DFT results

Crystal & Case & Functional & Remark & Smaller of the two phosphorus normal-mode frequencies transverse to the reaction path with the host immobilized [cm^-1] & ν$_{⊥}$(P) (higher of two modes perpendicular to the path, fixed host) [cm^-1] \\
\hline
the transition state for diffusion of P into the Si/Ti-terminated Ti5Si3(0001) surface & 2.1 P atoms/nm², between its most stable site up to 2.15 Å deep and that 2.15 to 4.3 Å deep & rev-vdW-DF2 & - & 358 & 363 \\
the transition state for diffusion of P into the Cu(100) surface & 1.7 P atoms/nm², between its most stable site on the surface and that 2.15 to 4.3 Å deep & rev-vdW-DF2 & the saddle leads to a state with a displaced host atom & 397 & 399 \\